Simulation summary

The (001) face of monoclinic Ga2Ba3Sb4 (C2/m) (outermost layer Ba, subsurface Sb) was studied in r2SCAN+rVV10, where its surface energy γ equals 0.52 J m-2.
The (001) face of tetragonal TiMgN2 (I41/amd) (outermost layer N, subsurface MgTi) was studied in DFT (r2SCAN), where its surface energy γ equals 1.31 J m-2.
The (001) face of monoclinic C3H4KN7O (P21) (outermost layer H, subsurface HNO) was studied in r2SCAN+rVV10, where its surface energy γ equals 0.44 J m-2.
The (11-20) face of rhombohedral BiScO3 (bismuth scandium oxide) (R3c) (outermost layer O, subsurface O and O) was studied in DFT (r2SCAN), where its surface energy γ equals 1.20 J m-2.